Within PET-MAD-S 1.6 (machine-learned potential), neutral Ga_{La} in La2Pd4GaAs3 (space group P-4m2) (30-atom simulation cell, with respect to the elemental phases) is found to have a defect formation energy of 4.53 eV.